DFT results

tetragonal FePt2Ni5 in P4/mmm, #123, -1.5% biaxial strain in the (001) plane by PBEsol => mean density of states in a window of roughly ±0.2 eV centred on EF 1.254 states/eV per atom, spin polarisation near the Fermi level -54.93 %, largest local spin magnetic moment μ_spin 2.835 Bohr magnetons, strain-induced change in total energy 4.910 meV/atom, mean in-plane stress (negative in compression) -4.652 GPa
rhombohedral TaSiGeC in R3m, #160 by PBE => N(EF) 0.422 states/eV per atom, average vF 5.536 10⁵ m/s
rhombohedral ordered Cd0.5Zn0.5SnO3 in R3, #146, +1.5% biaxial strain in the (10-10) plane by SevenNet-l3i5 (machine-learned potential) => strain-induced change in total energy 2.917 meV/atom, mean in-plane stress (negative in compression) 2.245 GPa
orthorhombic ordered Hf0.5Zr0.5NbO4 in Pmm2, #25, +1% biaxial strain in the (001) plane by PBEsol (remark: doubtful: the average over energy may be far from the value at the Fermi level itself, and can even change the other way) => mean density of states in a window of roughly ±0.4 eV centred on EF 0.491 states/eV per atom